Y8As3PTe4 (R-3m, #166) by r2SCAN+rVV10 → permittivity at 633 nm (ε1) 5.7, permittivity at 633 nm (ε2) 4.1
Pd7InBi2As2 (C2/m, #12) by r²SCAN → reflectance (450 nm) 62 %, reflectance (550 nm) 67 %, reflectance (633 nm) 69 %, reflectance (650 nm) 70 %
Hf10Sn7 (P-31m, #162) by r²SCAN → interband ε2 (3 eV) 13, interband ε2 (5 eV) 12
BaLa2Ag (P4mm, #99) by r²SCAN → net magnetic moment 0.32 μB/atom
ThCo2P2 (P4/nmm) by r²SCAN → plasma frequency 3.38 eV, rms Fermi velocity 4.78 ×10⁵ m/s, resistivity times mean free path 21.1 ×10⁻¹⁶ Ω m², lowest plasma frequency 1.37 eV, highest plasma frequency 4.02 eV, resistivity times mean free path along best axis 14.8 ×10⁻¹⁶ Ω m²
MnCoNiSi (F-43m, #216) by r²SCAN → nearest neighbours (Co–Si) 2.46 Å, nearest neighbours (Mn–Co) 2.46 Å, nearest neighbours (Mn–Ni) 2.46 Å
YScSb (P4/nmm, #129) by r²SCAN → electrons per atom (filled shells, Y 4d) 2.2, band centre from the Fermi level (filled shells, Y 4d) -1.90 eV, electrons per atom (filled shells, Sc 3d) 1.9, band centre from the Fermi level (filled shells, Sc 3d) -1.26 eV, electrons per atom (filled shells, Sb 5s) 1.5, band centre from the Fermi level (filled shells, Sb 5s) -9.97 eV
BaCoRuO5 (P-1) by HSE06 → theoretical least direct gap 2.14 eV